At2 Ge1 in R-3m, No. 166 by r2SCAN+rVV10 → average volume per atom 38.0 Å³ per atom
K3LiCr2O8 in P-3m1 by r2SCAN → average partial charge on potassium by Bader partitioning 0.87 e, average partial charge on lithium by Bader partitioning 0.92 e, average partial charge on chromium by Bader partitioning 2.16 e, average partial charge on oxygen by Bader partitioning -0.98 e
ordered RbI₀.₁₂₅Br₀.₅Cl₀.₃₇₅ in R-3m, No. 166 by r2SCAN+rVV10 → electron DOS effective mass 0.39 m₀, effective density of states at the conduction band edge at 300 K 6.2e+18 per cm³, energy separation to the next conduction band 0.95 eV, m_h* 5.5 m₀, DOS effective mass m*_DOS (holes) 4.3 m₀, effective DOS N_v (T = 300 K) 2.2e+20 per cm³
K1 Li3 O4 Pb1 in P-1, No. 2 by r2SCAN → hole mass m_h at 7 degrees from [110] 2.3 m₀, hole mass m_h at 16 degrees from [01−1] 12 m₀, hole mass m_h at 19 degrees from [1−1−1] 18 m₀
C2 Ca2 Ni1 in C2/c, No. 15 by r2SCAN → DOS(E_F) 0.48 per eV per atom
Na2ZrOsO6 in Fm-3m by r2SCAN → imaginary dielectric function ε_2 (interband only) at 3 eV 8.3, imaginary dielectric function ε_2 (interband only) at 5 eV 2.1
Mn1 Ni4 Pt1 in Cmmm, No. 65 by r2SCAN → number of electrons in occupied 3d states per Mn atom 5.6, centre of gravity of the occupied Mn 3d states with respect to the Fermi energy -2.75 eV, number of electrons in occupied 3d states per Ni atom 8.8, centre of gravity of the occupied Ni 3d states with respect to the Fermi energy -2.11 eV, number of electrons in occupied 5d states per Pt atom 9.1, centre of gravity of the occupied Pt 5d states with respect to the Fermi energy -3.97 eV
Au2 F8 Sn1 in P-1, No. 2 by r2SCAN+rVV10 → stiffness coefficient c24 1.8 GPa, stiffness coefficient c25 3.4 GPa, stiffness coefficient c26 0.4 GPa, stiffness coefficient c34 3.2 GPa, stiffness coefficient c35 -1.5 GPa, stiffness coefficient c36 -4.4 GPa
Ti6InGa2 in P42/mnm by r2SCAN → plasma energy 1.68 eV, root-mean-square Fermi velocity 2.19 ×10⁵ m/s, product of electrical resistivity ρ and carrier mean free path λ 39.8 ×10⁻¹⁶ Ω m², lowest plasma frequency ω_p 1.23 eV, maximum plasma frequency 2.33 eV, ρλ product along the best axis 20.9 ×10⁻¹⁶ Ω m²
Co2 Sc1 Zr1 in P4/mmm, No. 123 by r2SCAN → Sc 3d projected DOS at the Fermi level (states/eV per Sc atom) 0.32, Zr 4d projected DOS at the Fermi level (states/eV per Zr atom) 0.43, Co 3d projected DOS at the Fermi level (states/eV per Co atom) 0.15
La2SnBi in Cmcm by r2SCAN+rVV10 → average Bader volume of La 25.8 Å^3, average Bader volume of Sn 39.0 Å^3, average Bader volume of Bi 46.5 Å^3
B2 Ba2 Cu1 O6 in C2/m, No. 12 by r2SCAN → rigidity modulus 28.5 GPa, Young's modulus 75.7 GPa, Poisson's ratio (μ) 0.33, ρ 5.04 g/cm³, bulk modulus B 56.9 GPa, universal anisotropy factor A_U 3.3
Mo1 O2 in R3m, No. 160 by r2SCAN+U+rVV10 → B/G 1.78, longitudinal sound velocity v_L 5.56 km s⁻¹, transverse acoustic velocity 3.15 km s⁻¹, average sound velocity 3.50 km s⁻¹, Debye temperature T_D 466 K, κ_L,min 1.3 W/(m·K)
K3 Te6 U2 Y1 in C2/m, No. 12 by r2SCAN+rVV10 → net magnetization 0.50 μ_B/atom
Mn1 Sc1 Sn1 in P-62m, No. 189 by r2SCAN → product of resistivity and electron mean free path along the least favourable axis 136 ×10⁻¹⁶ Ω m²
Ca2 H2 Sn1 Sr1 in Cmcm, No. 63 by r2SCAN → average partial charge on strontium by Bader partitioning 1.37 e, average partial charge on calcium by Bader partitioning 1.37 e, average partial charge on tin by Bader partitioning -2.54 e, average partial charge on hydrogen by Bader partitioning -0.79 e
Ge1 Ir1 O4 in Cmmm, No. 65 by r2SCAN → B/G 2.31, longitudinal sound velocity v_L 6.83 km s⁻¹, transverse acoustic velocity 3.58 km s⁻¹, average sound velocity 4.01 km s⁻¹, Debye temperature T_D 552 K, κ_L,min 1.7 W/(m·K)
Ba1 F6 Na1 Sc1 in P-31c, No. 163 by HSE06 → calculated minimum direct band gap 9.17 eV, bandgap calculated with spin–orbit coupling (SOC) 9.16 eV
LaSi10 in P63/mmc by r2SCAN → product of resistivity and electron mean free path along the least favourable axis 22.6 ×10⁻¹⁶ Ω m²
Ac4Ni3FeO12 in P-1 by r2SCAN+U → number of electrons in occupied 3d states per Ni atom 8.0, centre of gravity of the occupied Ni 3d states with respect to the Fermi energy -3.81 eV, number of electrons in occupied 3d states per Fe atom 5.6, centre of gravity of the occupied Fe 3d states with respect to the Fermi energy -6.39 eV, number of electrons in occupied 6d states per Ac atom 1.0, centre of gravity of the occupied Ac 6d states with respect to the Fermi energy -3.35 eV
SrSnSe2 in P21/c by r2SCAN+rVV10 → calculated bandgap energy 1.27 eV
Am1 Ba1 Fe1 Na1 O6 in F-43m, No. 216 by r2SCAN+U → electron DOS effective mass 6.3 m₀, effective density of states at the conduction band edge at 300 K 4e+20 per cm³, ΔE to next CB (same spin) 0.55 eV, separation between the spin-up and spin-down conduction band minima 1.56 eV, m_h* 5.9 m₀, DOS effective mass m*_DOS (holes) 10 m₀
Al2 Ba1 Ir1 Zn1 in P4/mmm, No. 123 by r2SCAN → Re(ε) at 633 nm 15, imaginary dielectric function ε_2(633 nm) 12
C₈H₅F₃N₂ in P3₂, No. 145 by r2SCAN+rVV10 → rigidity modulus 4.4 GPa, Young's modulus 11.8 GPa, Poisson's ratio (μ) 0.33, ρ 1.68 g/cm³, bulk modulus B 11.3 GPa, universal anisotropy factor A_U 2.2
Bi1 F5 Sn1 in C2/c, No. 15 by r2SCAN → number of electrons in occupied 6s states per Bi atom 1.9, VBM-referenced center of mass of the occupied Bi 6s partial DOS -8.28 eV, number of electrons in occupied 6p states per Bi atom 0.9, VBM-referenced center of mass of the occupied Bi 6p partial DOS -5.07 eV, number of electrons in occupied 5s states per Sn atom 1.7, VBM-referenced center of mass of the occupied Sn 5s partial DOS -2.93 eV
Ir1 Lu3 O7 in P2₁/m, No. 11 by r2SCAN → maximum local spin magnetic moment μ_spin within a sphere 0.80 μ_B, altermagnetic stabilisation energy, min E_other − min E_AM -2.7 meV per magnetic atom
Ga1 Pd2 Sn1 Sr1 in P4/nmm, No. 129 by r2SCAN → total DOS at the Fermi energy calculated with SOC 0.54 per eV per atom
Al1 La2 Zn7 in P-4m2, No. 115 by r2SCAN → stiffness coefficient c11 137 GPa, stiffness coefficient c12 29.7 GPa, stiffness coefficient c13 63.2 GPa, stiffness coefficient c33 104 GPa, stiffness coefficient c44 53.1 GPa, stiffness coefficient c66 32.1 GPa
Ba2 In2 O5 in Pmm2, No. 25 by r2SCAN → CBM effective mass 0.29 m₀
Co2O(PO4) in I41/amd by r2SCAN+U → Co 3d projected DOS at the Fermi level (states/eV per Co atom) 0.23, P 3p projected DOS at the Fermi level (states/eV per P atom) 0.003, O 2p projected DOS at the Fermi level (states/eV per O atom) 0.089
B2 H8 Zn1 in I4₁22, No. 98 by r2SCAN → ab-plane hole mass 1.5 m₀, effective mass of holes in the c direction 1.5 m₀
L12 DyAl₃ by r2SCAN → CIE L* 82, CIELAB red-green coordinate a* -1, colour coordinate b* -3, CIELAB chroma 3